First-principles data

[HSE06 with spin–orbit coupling] trigonal BaBi2O6 (space group P-31m), hole carriers: absolute Seebeck coefficient S(T = 900 K) at doping level N = 1e+18 cm⁻³ = 906 μV K⁻¹, absolute Seebeck coefficient S(T = 900 K) at doping level N = 1e+19 cm⁻³ = 707 μV K⁻¹, absolute Seebeck coefficient S(T = 900 K) at doping level N = 1e+20 cm⁻³ = 509 μV K⁻¹, absolute Seebeck coefficient S(T = 900 K) at doping level N = 1e+21 cm⁻³ = 311 μV K⁻¹